{"compound": "Mg2Pt6B", "space_group": "Fm-3m", "system": "neutral B vacancy defect (Vac_B), 36-atom cell", "method": "PBEsol", "N(E) within ~0.4 eV of E_F [states/eV per atom]": 0.615}